DFT results

When the magnesium interstitial in GaInO4Zn (R3m, no. 160) (ordered model, charge +2, no free-carrier scattering, 1e20 defects/cm³) is calculated with r2SCAN + T-matrix and Boltzmann transport (remark: this method missed its lab check on dopants that give free carriers; the defect's scattering is probably a little low; the real, disordered material conducts heat much less well), the lattice contribution to the thermal conductivity in the c direction at room temperature is 14.6 W m⁻¹ K⁻¹.
We ran HSE06 (partly with r2SCAN force constants) + T-matrix and Boltzmann transport on a bromine-on-oxygen substitution in beta-Ga2O3 (threefold (two octahedral Ga neighbors) O site, charge +1, no free-carrier scattering, 1e20 defects/cm³, axes b < c < a) (remark: the same calculation in r2SCAN missed its lab check on dopants that give free carriers; the defect's scattering is probably a little low) and found that its lattice thermal conductivity along the a axis at room temperature is 10.5 W m⁻¹ K⁻¹, its lattice thermal conductivity along the b axis at room temperature is 15.9 W m⁻¹ K⁻¹ and its lattice contribution to the thermal conductivity normal to both the a and b axes at room temperature is 14.2 W m⁻¹ K⁻¹.
When a magnesium-on-carbon substitution in zinc-blende CSi (neutral, Mg relaxed off the site, like an interstitial beside a vacancy) is calculated with HSE06 (partly with r2SCAN force constants) + T-matrix and Boltzmann transport (remark: the same calculation in r2SCAN missed its lab check; may not be converged in the phonon mesh; rough, as it's largely extrapolated to long waves; from a small supercell, whose images affect the defect strongly), the lattice thermal conductivity at room temperature for a defect concentration of 1 × 10²¹ cm⁻³ is 72.5 W m⁻¹ K⁻¹.
We ran HSE06 (partly with r2SCAN force constants) + T-matrix and Boltzmann transport on the boron interstitial in zinc-blende AsGa (F-43m, no. 216) (charge -1, no free-carrier scattering, 1e20 defects/cm³) (remark: the same calculation in r2SCAN missed its lab check on dopants that give free carriers; the defect's scattering is probably a little low; from a small supercell, whose images affect the defect strongly) and found that its LTC at room temperature with the defect modelled as massless and altering only the interatomic force constants is 16.6 W m⁻¹ K⁻¹.
When an erbium-on-gallium substitution in GaSb-I (neutral, Er relaxed off the site, like an interstitial beside a vacancy) is calculated with r2SCAN + T-matrix and Boltzmann transport (remark: this method missed its lab check), the κ_lat(300 K) at a defect concentration of 1×10¹⁷ cm⁻³ is 35.8 W m⁻¹ K⁻¹, the lattice component of the thermal conductivity at room temperature with 1 × 10¹⁸ defects per cm³ is 33.0 W m⁻¹ K⁻¹, the κL at room temperature with 1 × 10¹⁹ defects/cm³ is 23.1 W m⁻¹ K⁻¹, the lattice thermal conductivity (LTC) with 1 × 10^20 defects/cm^3 at room temperature is 10.6 W m⁻¹ K⁻¹ and the lattice thermal conductivity at room temperature for a defect concentration of 1 × 10²¹ cm⁻³ is 3.97 W m⁻¹ K⁻¹.
We ran r2SCAN + T-matrix and Boltzmann transport on interstitial B in diamond cubic Si (Fd-3m) (charge -1, no free-carrier scattering, 1e20 defects/cm³) (remark: this method missed its lab check on dopants that give free carriers; rough, as its electronic state depends on the k-points) and found that its κph at room temperature for a 20 nm phonon-boundary scattering length is 12.4 W m⁻¹ K⁻¹, its κph at room temperature for a 100 nm phonon-boundary scattering length is 22.7 W m⁻¹ K⁻¹ and its κph at room temperature for a 1000 nm phonon-boundary scattering length is 35.5 W m⁻¹ K⁻¹.
When the copper interstitial in rock-salt MgO (charge +2, 1 unpaired electron, no free-carrier scattering, 1e20 defects/cm³) is calculated with HSE06 (partly with r2SCAN force constants) + T-matrix and Boltzmann transport (remark: the same calculation in r2SCAN missed its lab check on dopants that give free carriers; the defect's scattering is probably a little low; leaves out scattering by the defect's spin or reorientation; may not be converged in the phonon mesh; rough, as an atom is too loosely held to be harmonic), the κph at room temperature for a 20 nm phonon-boundary scattering length is 13.9 W m⁻¹ K⁻¹, the κph at room temperature for a 100 nm phonon-boundary scattering length is 19.7 W m⁻¹ K⁻¹ and the κph at room temperature for a 1000 nm phonon-boundary scattering length is 23.8 W m⁻¹ K⁻¹.
When La on Sn's site in rutile SnO2 (P42/mnm) (charge -1, no free-carrier scattering, 1e20 defects/cm³, averaged over directions) is calculated with r2SCAN + T-matrix and Boltzmann transport (remark: this method missed its lab check on dopants that give free carriers), the κ_lat at room temperature with the defects modeled as pure mass disorder is 46.5 W m⁻¹ K⁻¹.
When a gold-on-hafnium substitution in baddeleyite-type HfO2 (charge -3, Au relaxed off the site, like an interstitial beside a vacancy, no free-carrier scattering, averaged over directions) is calculated with PBEsol (partly with r2SCAN force constants) + T-matrix and Boltzmann transport (remark: the same calculation in r2SCAN missed its lab check on dopants that give free carriers; the defect's scattering is probably a little low; the host's anharmonic force constants fit less well than usual), the κ_lat(300 K) at a defect concentration of 1×10¹⁷ cm⁻³ is 13.1 W m⁻¹ K⁻¹, the lattice component of the thermal conductivity at room temperature with 1 × 10¹⁸ defects per cm³ is 13.0 W m⁻¹ K⁻¹, the κL at room temperature with 1 × 10¹⁹ defects/cm³ is 12.0 W m⁻¹ K⁻¹, the lattice thermal conductivity (LTC) with 1 × 10^20 defects/cm^3 at room temperature is 7.95 W m⁻¹ K⁻¹ and the lattice thermal conductivity at room temperature for a defect concentration of 1 × 10²¹ cm⁻³ is 3.49 W m⁻¹ K⁻¹.
We ran HSE06 (partly with r2SCAN force constants) + T-matrix and Boltzmann transport on a ruthenium-on-aluminum substitution in 2H-AlN (charge -2, 3 unpaired electrons, no free-carrier scattering, 1e20 defects/cm³, averaged over directions) (remark: the same calculation in r2SCAN missed its lab check on dopants that give free carriers; leaves out scattering by the defect's spin or reorientation) and found that its κ_lat at room temperature with the defects modeled as pure mass disorder is 152 W m⁻¹ K⁻¹.
We ran r2SCAN + T-matrix and Boltzmann transport on the arsenic interstitial in wurtzite GaN (charge +3, no free-carrier scattering, 1e20 defects/cm³) (remark: this method missed its lab check on dopants that give free carriers; the defect's scattering is probably a little low) and found that its lattice thermal conductivity perpendicular to the c axis at room temperature is 70.6 W m⁻¹ K⁻¹ and its lattice contribution to the thermal conductivity in the c direction at room temperature is 60.4 W m⁻¹ K⁻¹.
When the Sb vacancy in cubic AlSb (charge +1, no free-carrier scattering, 1e20 defects/cm³) is calculated with PBEsol (partly with r2SCAN force constants) + T-matrix and Boltzmann transport (remark: the same calculation in r2SCAN missed its lab check on dopants that give free carriers; the defect's scattering is probably a little low; a lower structure may have been missed; this charge state may not be the stable one; rough, as an atom is too loosely held to be harmonic), the κph at room temperature for a 20 nm phonon-boundary scattering length is 2.69 W m⁻¹ K⁻¹, the κph at room temperature for a 100 nm phonon-boundary scattering length is 4.09 W m⁻¹ K⁻¹ and the κph at room temperature for a 1000 nm phonon-boundary scattering length is 6.11 W m⁻¹ K⁻¹.